V₆Fe₇(011̄8) [R3̄m] / DFT-r2SCAN / surface energy: 2.6 J/m²
Er₄SiSe₃ [I4/mmm] / r2SCAN+rVV10 / elongation of the equilibrium shape: 1.05 / flatness of the equilibrium shape: 1 / mean surface energy of the equilibrium shape: 0.89 J/m² / formation energy of a 5 nm particle: -1.641 eV per atom / sphericity of the equilibrium shape: 0.82 / share of the equilibrium shape on {001}: 29.9 %
Zr₃Cu₃Sn₃H₂(303̄2) [P6̄2m] / DFT-r2SCAN (remark: on (30−32), C next to Zr, H to Cu and Zr) / barrier to splitting adsorbed CH4 in r2SCAN: 0.79 eV / barrier to splitting gaseous CH4 in r2SCAN: 0.476 eV / energy of CH4's fragments side by side in r2SCAN: -0.18 eV / transition-state energy for splitting CH4 in r2SCAN: 0.48 eV
Ba₂Si₅N₈ [Pmn2₁] / evGW0 / theoretical band gap: 4.8 eV; vs expt.: optical gap 3.98 eV (approximate)
RbHfTiN₃ [Cmcm] / DFT-HSE06 / theoretical least direct gap: 2.01 eV / theoretical band gap with spin-orbit coupling: 2.01 eV
Ba₃RhZn₃ [C2/m], neutral vacancy on the Zn sublattice / DFT-r2SCAN / change of the net moment by a vacancy: 0.14 μB
α-B [R-3m] / r2SCAN+rVV10 / theoretical band gap: 1.6 eV; vs expt.: B (phase not stated): band gap 1.5 eV (0 K)
NiZr4O3(PO4)(P2O7)3 [P1], (001) surface / DFT-r2SCAN (remark: may be polar) / surface energy: 0.8 J/m²